Calculated properties

HfAs(110) surface [Cmcm], 10.0-Å-thick slab / HSE12s (remark: doubtful: it includes the strain energy of another functional's geometry) / surface energy σ: 1.69 J/m^2
Hg3SSe2(010) surface [Cc], 19.3-Å-thick slab / DFT (PBEsol) / surface energy σ: 0.23 J/m^2
Zr4InC2S(11-20) surface [P-6m2], 8.4-Å-thick slab / DFT (PBEsol) / surface energy σ: 2.31 J/m^2
CaCuAl [Pnma], (100) surface, 14.0 Å film / hybrid DFT (HSE06) (remark: doubtful: it includes the strain energy of another functional's geometry) / surface energy σ: 1.06 J/m^2
Au5In2Sb2 [P-3m1], (11-20) surface, 6.1 Å film / PET-OMat-S (machine-learned potential) (remark: doubtful: the cell's symmetry or starting geometry may have kept it from a lower structure) / surface energy σ: 0.47 J/m^2
ScAgTe2(001) surface [P-421m], 13.7-Å-thick slab / r2SCAN+D3(BJ) / surface energy σ: 0.50 J/m^2
VGaO2(11-20) surface [R-3m], 8.3-Å-thick slab / rMS-RPBEl (remark: doubtful: it includes the strain energy of another functional's geometry) / surface energy σ: 0.67 J/m^2
CuAlSeTe(010) surface [Cc], 4.1-Å-thick slab / MACE-MPA-0+D3(BJ) (machine-learned potential) / surface energy σ: 0.48 J/m^2
SrNiCu2(10-10) surface [R-3m], 3.6-Å-thick slab / PET-OMat-S (machine-learned potential) / surface energy σ: 1.19 J/m^2
Ag2Se(010) surface [Pnma], 9.6-Å-thick slab / DFT (PBEsol) / surface energy σ: 0.24 J/m^2
SrMnNiAs2(100) surface [I-4m2], 4.0-Å-thick slab / DFT (r2SCAN) (remark: doubtful: it includes the strain energy of another functional's geometry) / surface energy σ: 0.77 J/m^2
Hf2S(11-20) surface [P-3m1], 10.3-Å-thick slab / PET-OMat-S (machine-learned potential) / surface energy σ: 1.66 J/m^2
Y4Zn3Al [R-3m], (10-10) surface, 4.3 Å film / DFT (PBEsol) / surface energy σ: 1.30 J/m^2
IrCo2Pt(11-20) surface [R-3m], 5.3-Å-thick slab / DFT (PBEsol) / surface energy σ: 2.69 J/m^2
ScZr2Fe(001) surface [Pnma], 8.5-Å-thick slab / DFT (r2SCAN) / surface energy σ: 1.72 J/m^2
RaAs2O6(10-11) surface [P-31m], 3.5-Å-thick slab / r2SCAN+rVV10 / surface energy σ: 0.49 J/m^2
BaPdO3(100) surface [C2/m], 19.5-Å-thick slab / MACE-MPA-0+D3(BJ) (machine-learned potential) / surface energy σ: 0.67 J/m^2
ordered Sn0.5Ge1.5C(11-20) surface [P3m1], 5.4-Å-thick slab / DFT (PBEsol) / surface energy σ: 0.77 J/m^2
HfTe(11-20) surface [P-6m2], 5.5-Å-thick slab / DFT (PBEsol) / surface energy σ: 1.06 J/m^2
Ag2In5Sn(010) surface [Cm], 6.4-Å-thick slab / hybrid DFT (HSE06) (remark: doubtful: it includes the strain energy of another functional's geometry) / surface energy σ: 0.31 J/m^2
InAl3P3Sb [R3m], (11-20) surface, 10.1 Å film / hybrid DFT (HSE06) / surface energy σ: 0.69 J/m^2
Pt6Pd5Ga(001) surface [Immm], 11.7-Å-thick slab / DFT-LDA (remark: doubtful: it includes the strain energy of another functional's geometry) / surface energy σ: 2.43 J/m^2
La2AuZnSi2(11-20) surface [P-6m2], 10.6-Å-thick slab / DFT (r2SCAN) / surface energy σ: 1.28 J/m^2
La3Ta2N6(101) surface [I4/mmm], 7.9-Å-thick slab / HISS (remark: doubtful: it includes the strain energy of another functional's geometry) / surface energy σ: 1.34 J/m^2
AgMnSe2(11-20) surface [R3m], 5.5-Å-thick slab / hybrid DFT (HSE06) (remark: not the ground state; doubtful: it includes the strain energy of another functional's geometry) / surface energy σ: 0.26 J/m^2
SrPdAs(11-20) surface [P63/mmc], 8.5-Å-thick slab / HISS (remark: doubtful: it includes the strain energy of another functional's geometry) / surface energy σ: 1.03 J/m^2
ScHfCoZn(110) surface [P4mm], 9.0-Å-thick slab / DFT (r2SCAN) / surface energy σ: 1.76 J/m^2
CaAg2S2(10-11) surface [P-3m1], 9.5-Å-thick slab / WC (remark: doubtful: it includes the strain energy of another functional's geometry) / surface energy σ: 0.36 J/m^2
Sc4Ru3Fe(100) surface [I4/mmm], 6.7-Å-thick slab / DFT (r2SCAN) / surface energy σ: 1.97 J/m^2
SrZnO2(100) surface [Pnma], 8.7-Å-thick slab / BEEF-vdW (remark: doubtful: it includes the strain energy of another functional's geometry) / surface energy σ: 1.05 J/m^2
CaMgCu(100) surface [Pbcm], 11.4-Å-thick slab / vdW-DF2 (remark: doubtful: it includes the strain energy of another functional's geometry) / surface energy σ: 0.78 J/m^2
bcc Fe(110) surface [Im-3m], 11.8-Å-thick slab / hybrid DFT (HSE06) (remark: doubtful: it includes the strain energy of another functional's geometry) / surface energy σ: 2.19 J/m^2; vs experimental value: Fe (δ, Im-3m): mean surface energy = 2.08 J/m² (solid at melting point)